Simulation summary

Calculations on In4AlP3As2(11-20) in R3m (t_film = 8.4 Å) with HSE06 yield a calculated lowest direct bandgap of 1.889 eV.